DFT results

Crystal & Symmetry & System & Theory & Remark & Result \\
\hline
Tl2MnBrCl5 & I4mm & - & r2SCAN & - & net magnetization 0.3 μB per atom \\
N6S2TeZr6 & No. 162 & - & r²SCAN+SOC & - & me* 0.42 mₑ \\
ordered Ti2CGe0.5Sn0.5 & No. 187 & Sn-site In, 1/4 substitution & LDA & - & density of states N(E) averaged over approximately EF ± 0.4 eV 0.432 states/eV per atom \\
AlCl6Fr2K & No. 225 & (110) surface plane, film 11.2 angstroms in thickness & N12-SX & - & electron affinity (EA) 1.9 eV \\
Cd3Zr & No. 221 & (111) surface plane, film 7.5 angstroms in thickness & PBEsol & - & surface energy σ 1.3 J/m2 \\
Mg4Ni3O8Zn & No. 187 & - & rigid-ion Morse (force field) & - & atomic volume 11 A^3/atom \\
Ag6Au7 & No. 166 & - & r2SCAN & - & density of states N(E) averaged over approximately EF ± 0.4 eV 0.247 states/eV per atom \\
ordered Sr0.5Ca0.5BiO3 & No. 146 & - & PBEsol & doubtful & average ε∞ 8.045; polarization-averaged long-wavelength refractive index 2.836 \\